First-principles data

Q: What does HSE give for a slab cut parallel to the (101) plane of VPd3Cu2 (film thickness ca. 13 Å, Miller indices {301} in the underlying tetragonal lattice, Au substitution at the outermost Cu positions)?
A: The work function φ is 4.6 eV.